TiCoNiAl (space group P4mm), (110) facet, 8.3 Å thick by DFT-PBEsol → surface energy 1.8 J/m2
In4NP3 (space group R3m), (11-20) surface, 4.1 Å film by DFT-PBEsol (remark: doubtful: it includes the strain energy of another functional's geometry) → surface energy 0.5 J/m2
Bi₂O₂Se (space group I4/mmm), (101) facet, 11.2 Å thick by revPBE (remark: doubtful: it includes the strain energy of another functional's geometry) → surface energy 0.2 J/m2
Ga₃P₂As (space group I4̄m2), (100) facet, 3.9 Å thick by DFT (LDA) (remark: doubtful: it includes the strain energy of another functional's geometry) → surface energy 0.7 J/m2